B1 N1 in P$\bar{6}$m2, neutral N vacancy (V$_{N}$) (site 2 of 2), supercell size: 36 atoms by rev-vdW-DF2 → cell spin magnetic moment 0.999 μ_B, largest local spin magnetic moment μ$_{spin}$ 0.095 μ_B
In2Ga2AlP5 in Cm, neutral P vacancy (site 4 of 5), 30-atom cell by GGA-PBEsol (remark: doubtful: the moment doesn't fit the electron count, so bands are partly filled on this k-mesh) → cell spin magnetic moment 0.618 μ_B, largest local spin magnetic moment μ$_{spin}$ 0.047 μ_B
Bi1 Na1 Se1 Te1 in P3m1, Pb-on-Na substitution (Pb$_{Na}$) (5-fold site), substitution level 1/8 by GGA-PBEsol (remark: doubtful) → cell spin magnetic moment 0.001 μ_B, largest local spin magnetic moment μ$_{spin}$ 0.000 μ_B
Br6 Cs1 Rb1 Te1 in F$\bar{4}$3m, neutral Rb vacancy (V$_{Rb}$), supercell size: 36 atoms by GGA-PBE → cell spin magnetic moment 0.994 μ_B, largest local spin magnetic moment μ$_{spin}$ 0.029 μ_B
ordered HgSe$_{0.25}$Te$_{0.75}$ in R3m, neutral interstitial Hg (Hg$_{i}$), supercell size: 32 atoms by GGA-PBE (remark: doubtful) → cell spin magnetic moment 0.176 μ_B, largest local spin magnetic moment μ$_{spin}$ 0.043 μ_B
Ga2 In2 Se3 Te1 in P3m1, neutral In on the Te site (In$_{Te}$), supercell size: 32 atoms by optB86b-vdW (remark: doubtful) → cell spin magnetic moment 0.996 μ_B
Al1 Cs3 F6 in Fm$\bar{3}$m, O-on-F substitution (O$_{F}$), substitution level 1/24 by GGA-PBE → cell spin magnetic moment 1 μ_B, largest local spin magnetic moment μ$_{spin}$ 0.718 μ_B
Al1 In3 N6 Sc2 in Pm, neutral Sc vacancy (V$_{Sc}$) (site 1 of 2), supercell size: 24 atoms by GGA-PBEsol (remark: doubtful: the moment doesn't fit the electron count, so bands are partly filled on this k-mesh) → cell spin magnetic moment 1.683 μ_B, largest local spin magnetic moment μ$_{spin}$ 0.234 μ_B
Ge1 Hf1 O4 in I4$_{1}$/a, Al-on-Ge substitution (Al$_{Ge}$), x_Al = 12.5% by GGA-PBE → cell spin magnetic moment 0.999 μ_B, largest local spin magnetic moment μ$_{spin}$ 0.092 μ_B
ordered In$_{0.2}$Ga$_{0.8}$N in I$\bar{4}$, C-on-N substitution (C$_{N}$) (next to 4 Ga), substitution level 1/15 by PBEsol+D3(BJ) (remark: doubtful) → cell spin magnetic moment 0.173 μ_B, largest local spin magnetic moment μ$_{spin}$ 0.055 μ_B
ordered AlTe$_{0.5}$Se$_{0.5}$ in P3m1, Sb-on-Te substitution (Sb$_{Te}$) (site 1 of 2), substitution level 1/8 by rev-vdW-DF2 (remark: doubtful) → cell spin magnetic moment 0.293 μ_B, largest local spin magnetic moment μ$_{spin}$ 0.018 μ_B
ZrHfS2Se2 in P-3m1, Cl substituting for S, 1 in 8 by HSEsol (remark: doubtful) → cell spin magnetic moment 0.499 μ_B, largest local spin magnetic moment μ$_{spin}$ 0.076 μ_B
C2 Na2 Pt1 in P$\bar{3}$m1, neutral C vacancy (V$_{C}$), supercell size: 30 atoms by r²SCAN → cell spin magnetic moment 2 μ_B, largest local spin magnetic moment μ$_{spin}$ 0.674 μ_B
zinc-blende BP in F$\bar{4}$3m, neutral B on the P site (B$_{P}$), supercell size: 54 atoms by PBEsol+D3(BJ) → cell spin magnetic moment 0.000 μ_B, largest local spin magnetic moment μ$_{spin}$ 0.000 μ_B
ordered Ga$_{0.2}$Al$_{0.8}$N in R3m, O-on-N substitution (O$_{N}$) (site 1 of 5), x_O = 20% by GGA-PBE (remark: doubtful) → cell spin magnetic moment 0.000 μ_B, largest local spin magnetic moment μ$_{spin}$ 0.000 μ_B
Au4 La1 O8 Rb1 in I$\bar{4}$, neutral interstitial Au (Au$_{i}$), supercell size: 28 atoms by GGA-PBEsol (remark: doubtful: the moment doesn't fit the electron count, so bands are partly filled on this k-mesh) → cell spin magnetic moment 0.770 μ_B, largest local spin magnetic moment μ$_{spin}$ 0.097 μ_B
ordered WS$_{1.5}$Se$_{0.5}$ in P$\bar{6}$m2, Sb-on-S substitution (Sb$_{S}$) (site 3 of 3), substitution level 1/18 by GGA-PBE (remark: doubtful: the moment doesn't fit the electron count, so bands are partly filled on this k-mesh) → cell spin magnetic moment 0.583 μ_B, largest local spin magnetic moment μ$_{spin}$ 0.171 μ_B
Cd1 Hg5 Mg3 S12 Zn3 in P31m, neutral Hg vacancy (V$_{Hg}$) (site 2 of 3), supercell size: 24 atoms by DFT-LDA (remark: doubtful: the moment doesn't fit the electron count, so bands are partly filled on this k-mesh) → cell spin magnetic moment 1.347 μ_B, largest local spin magnetic moment μ$_{spin}$ 0.153 μ_B
ordered In$_{0.25}$Ga$_{0.75}$Se in P3m1, Zn-on-In substitution (Zn$_{In}$), substitution level 1/4 by PBE+D3(BJ) (remark: doubtful) → cell spin magnetic moment 0.168 μ_B, largest local spin magnetic moment μ$_{spin}$ 0.010 μ_B
WMoS4 in P-6m2, Re substituting for Mo, 1 in 4 by r2SCAN+rVV10 (remark: doubtful) → cell spin magnetic moment 0.125 μ_B, largest local spin magnetic moment μ$_{spin}$ 0.064 μ_B
Ga4Al2N3P3 in P3m1, neutral P vacancy (site 2 of 3), 36-atom cell by DFT-LDA (remark: doubtful) → cell spin magnetic moment 0.000 μ_B, largest local spin magnetic moment μ$_{spin}$ 0.000 μ_B
Sn3GeO8 in Pmmm, neutral F interstitial, 24-atom cell by GGA-PBEsol → cell spin magnetic moment 1 μ_B, largest local spin magnetic moment μ$_{spin}$ 0.567 μ_B
LiC in Immm, P substituting for C, 1 in 16 by GGA-PBEsol → cell spin magnetic moment 0.927 μ_B, largest local spin magnetic moment μ$_{spin}$ 0.165 μ_B
ordered Ge$_{0.5}$Si$_{0.5}$O$_{2}$ in Pc, Ga-on-Si substitution (Ga$_{Si}$), substitution level 1/4 by DFT-LDA → cell spin magnetic moment 1 μ_B, largest local spin magnetic moment μ$_{spin}$ 0.157 μ_B